DFT results

| Formula | Space group | Functional | Result |
|---|---|---|---|
| ZnMnF6 | P-31c | r2SCAN+U | field gradient Vzz (Zn) -1.39 ×10²¹ V/m²; field gradient's asymmetry (Zn) 0.00; quadrupole coupling size (Zn) 4.11 MHz; highest NQR line (Zn) 1.23 MHz; field gradient Vzz (Mn) -0.24 ×10²¹ V/m²; field gradient's asymmetry (Mn) 0.00 |
| C12H6Br4O4S | C2/c | r2SCAN+rVV10 | field gradient Vzz (S) -1.08 ×10²¹ V/m²; field gradient's asymmetry (S) 0.10; quadrupole coupling size (S) 1.81 MHz; highest NQR line (S) 0.905 MHz |
| RbLuGeSe3 | P2_1/m | r2SCAN+rVV10 | field gradient Vzz (Rb) -3.60 ×10²¹ V/m²; field gradient's asymmetry (Rb) 0.39; quadrupole coupling size (Rb) 11.6 MHz; highest NQR line (Rb) 5.95 MHz; field gradient Vzz (Lu) 0.94 ×10²¹ V/m²; field gradient's asymmetry (Lu) 0.73 |
| Pd2PtGa8 | C2/m | r²SCAN | field gradient Vzz (Pd) -2.21 ×10²¹ V/m²; field gradient's asymmetry (Pd) 0.84; quadrupole coupling size (Pd) 35.3 MHz; highest NQR line (Pd) 9.59 MHz |
| Ni2Pd3Cu4 | C2/m | r²SCAN | field gradient Vzz (Ni) -5.62 ×10²¹ V/m²; field gradient's asymmetry (Ni) 0.03; quadrupole coupling size (Ni) 22.0 MHz; highest NQR line (Ni) 11.0 MHz |
| Ag5Rh2F12 (silver rhodium fluoride) | C2/m | r²SCAN | field gradient Vzz (Rh) -13.5 ×10²¹ V/m²; field gradient's asymmetry (Rh) 0.21 |
| NiPt3Ge4 | Pm | r²SCAN | field gradient Vzz (Ni) -2.29 ×10²¹ V/m²; field gradient's asymmetry (Ni) 0.09; quadrupole coupling size (Ni) 8.97 MHz; highest NQR line (Ni) 4.49 MHz |
| Ta-Mo compound TaMo4 | I4/mmm | r²SCAN | field gradient Vzz (Ta) 3.42 ×10²¹ V/m²; field gradient's asymmetry (Ta) 0.00; quadrupole coupling size (Ta) 262 MHz; highest NQR line (Ta) 56.2 MHz |
| LuCoC2 (lutetium cobalt carbide) | Amm2 | r²SCAN | field gradient Vzz (Lu) 2.57 ×10²¹ V/m²; field gradient's asymmetry (Lu) 0.19; quadrupole coupling size (Lu) 217 MHz; highest NQR line (Lu) 46.2 MHz; field gradient Vzz (Co) 7.62 ×10²¹ V/m²; field gradient's asymmetry (Co) 0.19 |
| TiI3Br | P2_1/m | r2SCAN+rVV10 | field gradient Vzz (Ti) -0.71 ×10²¹ V/m²; field gradient's asymmetry (Ti) 0.34; quadrupole coupling size (Ti) 4.22 MHz; highest NQR line (Ti) 0.893 MHz; field gradient Vzz (Br) 11.3 ×10²¹ V/m²; field gradient's asymmetry (Br) 0.04 |
| gamma2′-AuCd | - | r²SCAN | field gradient Vzz (Cd) 0.69 ×10²¹ V/m²; field gradient's asymmetry (Cd) 0.91 |
| KMg2(HPO4)(PO4)·15H2O | P1 | r2SCAN+rVV10 | field gradient Vzz (K) 1.38 ×10²¹ V/m²; field gradient's asymmetry (K) 0.70; quadrupole coupling size (K) 2.01 MHz; highest NQR line (K) 1.09 MHz |
| MgNiSn2 | Cmcm | r²SCAN | field gradient Vzz (Mg) -1.38 ×10²¹ V/m²; field gradient's asymmetry (Mg) 0.85; quadrupole coupling size (Mg) 6.65 MHz; highest NQR line (Mg) 1.80 MHz; field gradient Vzz (Ni) -0.66 ×10²¹ V/m²; field gradient's asymmetry (Ni) 0.15 |
| Sc-Pd-In compound Sc2PdIn8 | P4/mmm | r²SCAN | field gradient Vzz (Sc) -0.25 ×10²¹ V/m²; field gradient's asymmetry (Sc) 0.00; quadrupole coupling size (Sc) 1.32 MHz; highest NQR line (Sc) 0.284 MHz; field gradient Vzz (Pd) 0.68 ×10²¹ V/m²; field gradient's asymmetry (Pd) 0.00 |
| VPd5Cu4 | Pmma | r²SCAN | field gradient Vzz (V) 1.97 ×10²¹ V/m²; field gradient's asymmetry (V) 0.34; quadrupole coupling size (V) 2.47 MHz; highest NQR line (V) 0.524 MHz |
| HgCd2SeS2 | Cmc2_1 | r2SCAN+rVV10 | field gradient Vzz (Cd) 1.67 ×10²¹ V/m²; field gradient's asymmetry (Cd) 0.04; field gradient Vzz (Se) -5.66 ×10²¹ V/m²; field gradient's asymmetry (Se) 0.96; field gradient Vzz (S) 2.49 ×10²¹ V/m²; field gradient's asymmetry (S) 0.20 |
| Ba2SnAsP | P2_1/m | r2SCAN+rVV10 | field gradient Vzz (P) -7.40 ×10²¹ V/m²; field gradient's asymmetry (P) 0.84 |
| CaEu2(BO3)2 | C2/m | r²SCAN | field gradient Vzz (Ca) -2.72 ×10²¹ V/m²; field gradient's asymmetry (Ca) 0.46; quadrupole coupling size (Ca) 2.68 MHz; highest NQR line (Ca) 0.561 MHz; field gradient Vzz (Eu) 7.84 ×10²¹ V/m²; field gradient's asymmetry (Eu) 0.13 |
| La-Sc-Rh-Ga compound LaScRh2Ga2 | P-3m1 | r²SCAN | field gradient Vzz (La) -3.68 ×10²¹ V/m²; field gradient's asymmetry (La) 0.00; quadrupole coupling size (La) 18.3 MHz; highest NQR line (La) 3.92 MHz; field gradient Vzz (Sc) 4.31 ×10²¹ V/m²; field gradient's asymmetry (Sc) 0.00 |
| CsAgNpCl6 (cesium silver neptunium chloride) | Imma | r2SCAN+U | field gradient Vzz (Cs) 1.34 ×10²¹ V/m²; field gradient's asymmetry (Cs) 1; quadrupole coupling size (Cs) 0.111 MHz; highest NQR line (Cs) 0.021 MHz; field gradient Vzz (Ag) -15.9 ×10²¹ V/m²; field gradient's asymmetry (Ag) 0.24 |
| CsH2SI | Pmma | r2SCAN+rVV10 | field gradient Vzz (Cs) 6.26 ×10²¹ V/m²; field gradient's asymmetry (Cs) 0.12; quadrupole coupling size (Cs) 0.519 MHz; highest NQR line (Cs) 0.111 MHz; field gradient Vzz (H) 1.86 ×10²¹ V/m²; field gradient's asymmetry (H) 0.14 |
| ScV4Al8 | I4/mmm | r²SCAN | field gradient Vzz (Sc) 2.43 ×10²¹ V/m²; field gradient's asymmetry (Sc) 0.00; quadrupole coupling size (Sc) 13.0 MHz; highest NQR line (Sc) 2.78 MHz; field gradient Vzz (V) -5.48 ×10²¹ V/m²; field gradient's asymmetry (V) 0.19 |
| Ca3BiSb (calcium bismuth antimonide) | Pmmn | r2SCAN+rVV10 | field gradient Vzz (Bi) -21.0 ×10²¹ V/m²; field gradient's asymmetry (Bi) 0.62; quadrupole coupling size (Bi) 215 MHz; highest NQR line (Bi) 34.6 MHz; field gradient Vzz (Sb) -4.09 ×10²¹ V/m²; field gradient's asymmetry (Sb) 0.09 |
| KFeF4 (potassium tetrafluoroferrate(III)) | Cmcm | r2SCAN+U | field gradient Vzz (K) -1.67 ×10²¹ V/m²; field gradient's asymmetry (K) 0.91; quadrupole coupling size (K) 2.44 MHz; highest NQR line (K) 1.38 MHz; field gradient Vzz (Fe) -7.35 ×10²¹ V/m²; field gradient's asymmetry (Fe) 0.01 |